DFT results

Ta2Nb5 (I4/mmm), +2% biaxial strain in the (001) plane by DFT-PBEsol => density of states within about 0.2 eV of the Fermi level 1.473 states/eV per atom, energy relative to the unstrained cell 10.60 meV/atom, mean in-plane stress, positive in tension 5.014 GPa
orthorhombic Ti5Hf intermetallic (Amm2, No. 38) by PET-OMat-S (machine-learned potential) => bulk modulus 103 GPa
monoclinic La4 Mo1 Sb1 Se2 (P2/m, No. 10) by DFT (LDA) (remark: doubtful: it includes the strain energy of another functional's geometry) => formation energy -0.9 eV/atom
hexagonal Ti3Fe intermetallic (P6_3/mmc, No. 194) by optPBE-vdW => density of states within about 0.2 eV of the Fermi level 1.365 states/eV per atom
tetragonal Sc2NiCu2 intermetallic (I4/mmm, No. 139) by DFT-r2SCAN => density of states within about 0.2 eV of the Fermi level 0.469 states/eV per atom
tetragonal Ba2 N4 Sb1 V1 (P4mm, No. 99) by PET-MAD-S 1.6 (machine-learned potential) => elastic constant C44 33.52 GPa, Poisson's ratio (Hill average) 0.300, longitudinal speed of sound in a polycrystal 5.191 km/s, transverse speed of sound in a polycrystal 2.777 km/s, elastic Debye temperature 360.8 K
trigonal rubidium potassium silver telluride RbKAg2Te2 (P-3m1, No. 164) by PET-MAD-S 1.6 (machine-learned potential) (remark: without LO-TO splitting) => highest zone-center phonon 135 cm-1
monoclinic Fe3Co6Ni2Pd4 intermetallic (Cm, No. 8), Cm atomic arrangement with 67% mixed pairs by DFT-HSE06 => largest spin moment on one atom 3.287 μB
trigonal sodium copper cadmium sulfide NaCuCdS2 (P3m1, No. 156), at 3 GPa by PET-MAD-S 1.6 (machine-learned potential) => volume 19 Å³/atom
cubic lead hafnium titanium oxide Pb2HfTiO6 (Fm-3m, No. 225) by AM05 => theoretical band gap 2.4 eV
HfZr2VTe8 (P2/m) by TM (remark: doubtful: it includes the strain energy of another functional's geometry) => formation energy -0.8 eV/atom
Zr5SSe9 (P3m1) by HSE06+D3 => lattice constant a 3.763 Å, lattice constant c 31.41 Å, density 5.170 g/cm³, mean distance to the nearest neighbour 2.666 Å, shortest distance from Se to its first shell of neighbours 2.680 Å, longest distance from Se to its first shell of neighbours 2.695 Å